ordered VS₁.₅Se₀.₅ in P3m1, no. 156; PBEsol (remark: doubtful: it includes the strain energy of another functional's geometry); formation energy -0.9 eV per atom
Cd₂AsBr in P3m1, no. 156; PET-OMat-S+D3(BJ) (machine-learned potential); formation energy -0.3 eV per atom
MoCoSi in F-43m, no. 216; PBEsol; formation energy -0.3 eV per atom
Co₄Nb₂O₉ in P-3c1, no. 165; PBE+U; formation energy -2.1 eV per atom